CdMgTe$_{5}$Zn$_{3}$(010) (space group Cm) (8.8 Å thick film) was studied in HISS+SOC, where its theoretical band gap equals 2.83 eV.
Neutral O$_{\mathrm{i}}$ in AsCu$_{2}$O$_{4}$ (space group I4$_{1}$/amd) (28-atom supercell) was studied in DFT-r2SCAN, where its largest shift of a host atom equals 0.738 Å.
Within DFT-PBEsol, As$_{2}$Ba$_{2}$MnO$_{8}$ (space group P$\bar{1}$) is found to have a theoretical gap between filled and empty levels of 0.845 eV.
Within r2SCAN+SOC, Al$_{6}$FeGa$_{2}$ (space group P$\bar{6}$2m) is found to have a net moment of 0.05 μB per atom.
Within DFT-HSE06, the (110) surface of K3NbSe2Te2 (space group Fmm2) (8.1 Å film) is found to have a theoretical band gap of 2.31 eV.
Within DFT (LDA), Sn$_{\mathrm{Te}}$ in hexagonal GaTe (space group P6$_{3}$/mmc) (site fraction 1/16) is found to have a theoretical gap between filled and empty levels of 0.066 eV.
H$_{2}$Ta(111) (space group Fm$\bar{3}$m) (15.6 Å thick film) was studied in TM, where its density of states within about 0.2 eV of the Fermi level equals 0.377 states/eV per atom.
The (100) surface of Cd4ZnSTe4 (space group Imm2) (4.4 Å film) was studied in DFT-r2SCAN (remark: doubtful: it includes the strain energy of another functional's geometry), where its surface energy equals 0.25 J/m².
Within DFT-r2SCAN, Mn$_{\mathrm{Cd}}$ (site 4 of 5) in Cd$_{5}$HgTe$_{6}$ (space group P1) (site fraction 1/10) is found to have a lattice constant a of 4.628 Å, a lattice constant b of 8.012 Å, a lattice constant c of 12.23 Å, a mean distance from the doped site to its 4 nearest neighbours of 2.754 Å and a change in volume per atom of -0.865 %.
Within DFT-HSE06, a (110) film of MgIrZn (about 9 Å thick, with In for the outermost Mg) is found to have a density of states within about 0.2 eV of the Fermi level of 0.397 states/eV per atom.
Within DFT-PBEsol, C substituting for N (4-fold site) in NaLi2H3N2 (space group Pm) (1 in 8) is found to have a net spin moment of the cell of 1 μB and a largest spin moment on one atom of 0.161 μB.
A neutral In vacancy in CuHg2InSe4 (space group Cm) (32-atom cell) was studied in DFT-r2SCAN, where its mean outward shift of the defect site's first shell of neighbours equals -0.133 Å and its largest shift of a host atom equals 0.374 Å.
Within HSEsol, Co$_{2}$Hf$_{2}$In(100) (space group P4/mbm) (3.5 Å thick film) is found to have a theoretical band gap of 0.00 eV.
LuSn$_{2}$(001) (space group Cmcm) (8.5 Å thick film) was studied in DFT-HSE06 (remark: doubtful: it includes the strain energy of another functional's geometry), where its surface energy equals 0.92 J/m².
Within PET-OMat-S+D3(BJ) (machine-learned potential), ZrRuIrAl (space group F-43m) is found to have a bulk modulus of 217 GPa.
The (10-10) surface of MnAl5 (space group P-62m) (8.1 Å film) was studied in DFT (LDA) (remark: doubtful: it includes the strain energy of another functional's geometry), where its surface energy equals 1.46 J/m².
Within DFT-r2SCAN, Ti8HfVGe6 (space group I-42m) is found to have an energy of formation of -0.68 eV per atom.
Within DFT-HSE06, KNaPb$_{4}$Rb$_{2}$Sb$_{4}$ (space group Cm) is found to have an energy of formation of -0.33 eV per atom.
N$_{\mathrm{P}}$ (site 1 of 2) in AlGaPSb (space group Pm) (site fraction 1/8) was studied in DFT-PBEsol, where its substitution energy equals 0.52 eV.
HgSSn(010) (space group P2$_{1}$/m) (9.9 Å thick film) was studied in DFT-HSE06, where its electron affinity equals 3.86 eV.
Within PET-OMat-S (machine-learned potential), Al$_{2}$Ga$_{2}$Mg(100) (space group I4/mmm) (4.1 Å thick film) is found to have a surface energy of 0.71 J/m².
Within PET-OMAD-S (machine-learned potential), Si$_{\mathrm{Al}}$ (site 1 of 4) in Al$_{8}$La$_{3}$Sr (space group P3m1) (site fraction 1/24) is found to have a substitution energy of -0.14 eV.
Te$_{\mathrm{S}}$ in InS$_{2}$Sc (space group P6$_{3}$/mmc) (site fraction 1/16) was studied in r2SCAN+D3(BJ) (remark: doubtful: the cells may differ in a second way, such as a distortion that only some of them made, so their differences needn't come from the stated change), where its substitution energy equals 1.33 eV.
GeHf$_{2}$ (space group I4/mcm) was studied in DFT-r2SCAN, where its volume equals 19.1 Å³ per atom.
Within PBEsol+SOC, the (10-10) surface of Ta2CoAl3 (space group P63/mmc) (4.4 Å film) is found to have a work function of 4.13 eV.
Within r2SCAN+D3(BJ), the (110) surface of Ra2LuMoO6 (space group Fm-3m) (11.8 Å film) is found to have a density of states within about 0.2 eV of the Fermi level of 0.553 states/eV per atom.
Within DFT-r2SCAN, Heusler GaRu$_{2}$V(110) (6.3 Å thick film) is found to have a surface energy of 2.63 J/m².
Within r2SCAN+rVV10, B1 CTa(001) (6.7 Å thick film) is found to have a density of states within about 0.2 eV of the Fermi level of 0.307 states/eV per atom.
Within DFT-r2SCAN, Ag substituting for Cu (10-fold site) in YHfCu4 (space group P4/mmm) (12.5% Ag) is found to have a lattice constant a of 3.390 Å, a lattice constant c of 8.660 Å, a mean distance from the doped site to its 10 nearest neighbours of 2.799 Å and a change in volume per atom of 3.148 %.
Within SG4, neutral Pt$_{\mathrm{Au}}$ in AuPt (space group P4/nmm) (36-atom supercell) is found to have a density of states within about 0.4 eV of the Fermi level of 0.942 states/eV per atom.
B2TeSeS2 (space group P-1) was studied in PET-MAD-S 1.6+D3(BJ) (machine-learned potential), where its volume equals 25.3 Å³ per atom.
Within DFT-r2SCAN, CN$_{4}$Nb$_{4}$Ta(110) (space group I4mm) (4.4 Å thick film) is found to have a mean distance to the nearest neighbour of 2.156 Å, a distance between the film's outermost nuclei of 2.616 Å and a shortest distance between two atoms of 2.106 Å.